beta-Si3N4 in P63/m, Ge on Si's site, neutral, 1e20 defects/cm³, averaged over directions
functional: r²SCAN + T-matrix and Boltzmann transport
remark: this method missed its lab check; this method makes the pure crystal's conductivity far too high
lattice thermal conductivity at 300 K (with only the defect's mass change): 123 W/(m K)
lattice thermal conductivity at 300 K (with only the defect's force-constant change): 176 W/(m K)

zinc-blende GaSb, hydrogen replacing antimony, charge -2, H relaxed off the site, like an interstitial beside a vacancy, no free-carrier scattering, 1e20 defects/cm³
functional: r²SCAN + T-matrix and Boltzmann transport
remark: this method missed its lab check on dopants that give free carriers; rough, as an atom is too loosely held to be harmonic
lattice thermal conductivity at 300 K (with only the defect's mass change): 25.7 W/(m K)

ZnInGaO4 in R3m, Sb on In's site, ordered model, charge +2, no free-carrier scattering, averaged over directions
functional: r²SCAN + T-matrix and Boltzmann transport
remark: this method missed its lab check on dopants that give free carriers; the defect's scattering is probably a little low; the real, disordered material conducts heat much less well
lattice thermal conductivity at 300 K (1e17 defects/cm³): 24.8 W/(m K)
lattice thermal conductivity at 300 K (1e18 defects/cm³): 24.7 W/(m K)
lattice thermal conductivity at 300 K (1e19 defects/cm³): 24.5 W/(m K)
lattice thermal conductivity at 300 K (1e20 defects/cm³): 22.5 W/(m K)
lattice thermal conductivity at 300 K (1e21 defects/cm³): 15.8 W/(m K)

zinc-blende GaAs, tin replacing gallium, charge +1, no free-carrier scattering
functional: HSE06 (partly with r²SCAN force constants) + T-matrix and Boltzmann transport
remark: the same calculation in r2SCAN missed its lab check on dopants that give free carriers; the defect's scattering is probably a little low
lattice thermal conductivity at 300 K (1e17 defects/cm³): 46.2 W/(m K)
lattice thermal conductivity at 300 K (1e18 defects/cm³): 46.1 W/(m K)
lattice thermal conductivity at 300 K (1e19 defects/cm³): 44.9 W/(m K)
lattice thermal conductivity at 300 K (1e20 defects/cm³): 37.3 W/(m K)
lattice thermal conductivity at 300 K (1e21 defects/cm³): 20.3 W/(m K)